| Crystal | Symmetry | System | Functional | Magnetic moment [Bohr magnetons per atom] |
|---|---|---|---|---|
| Ti$_2$VIr$_2$CoAl$_2$ | P-4m2 | 33% unlike-species pairs, P-4m2 ordering | DFT (PBEsol) | 0.31 |
| MnPtCoAl | F-43m | - | HSE12s | 1.47 |